| Compound | Space group | Functional | Result |
|---|---|---|---|
| RaFe2Se4 | No. 87 | r2SCAN+rVV10 | mean on site force constant (Ra) 32 N/m; mean on site force constant (Fe) 184 N/m; mean on site force constant (Se) 112 N/m |
| ordered Mg0.25Zn0.75S | No. 215 | r²SCAN | mean on site force constant (Mg) 125 N/m; mean on site force constant (Zn) 107 N/m; mean on site force constant (S) 149 N/m |
| CoSi3P3 | No. 4 | r²SCAN | mean on site force constant (Co) 279 N/m; mean on site force constant (Si) 213 N/m; mean on site force constant (P) 229 N/m |
| As2O5 | P212121 | r²SCAN | mean on site force constant (As) 651 N/m; mean on site force constant (O) 301 N/m |
| MnAlCrO4 spinel | No. 74 | r2SCAN+U | mean on site force constant (Mn) 188 N/m; mean on site force constant (Al) 297 N/m; mean on site force constant (Cr) 388 N/m; mean on site force constant (O) 249 N/m |
| Ta6Zn7 | No. 166 | r²SCAN | mean on site force constant (Ta) 193 N/m; mean on site force constant (Zn) 142 N/m |
| BaP2O6 | P212121 | r²SCAN | mean on site force constant (Ba) 80 N/m; mean on site force constant (P) 1028 N/m; mean on site force constant (O) 377 N/m |
| CaCuSF | P4/nmm | r²SCAN | mean on site force constant (Ca) 105 N/m; mean on site force constant (Cu) 42 N/m; mean on site force constant (S) 106 N/m; mean on site force constant (F) 98 N/m |
| C4H3KN2O4 | C2/c | r2SCAN+rVV10 | mean on site force constant (K) 40 N/m; mean on site force constant (C) 795 N/m; mean on site force constant (O) 412 N/m; mean on site force constant (N) 687 N/m; mean on site force constant (H) 223 N/m |
| CsSb(PO4)2 | No. 147 | r²SCAN | mean on site force constant (Cs) 28 N/m; mean on site force constant (Sb) 633 N/m; mean on site force constant (P) 1000 N/m; mean on site force constant (O) 355 N/m |
| 3R-calcium disilicide | No. 166 | r²SCAN | mean on site force constant (Ca) 80 N/m; mean on site force constant (Si) 153 N/m |
| alpha-sodium manganese dioxide | - | r2SCAN+U | mean on site force constant (Na) 75 N/m; mean on site force constant (Mn) 320 N/m; mean on site force constant (O) 189 N/m |
| ordered Ga0.5Al0.5Sb | No. 160 | r2SCAN+rVV10 | mean on site force constant (Ga) 126 N/m; mean on site force constant (Al) 137 N/m; mean on site force constant (Sb) 151 N/m |
| Ba2RhO3F | No. 129 | r²SCAN | mean on site force constant (Ba) 109 N/m; mean on site force constant (Rh) 377 N/m; mean on site force constant (O) 139 N/m; mean on site force constant (F) 34 N/m |
| CaMnO3 | R-3 | r2SCAN+U | mean on site force constant (Ca) 155 N/m; mean on site force constant (Mn) 428 N/m; mean on site force constant (O) 209 N/m |
| Sb4Se3 | R-3m | r2SCAN+rVV10 | mean on site force constant (Sb) 88 N/m; mean on site force constant (Se) 62 N/m |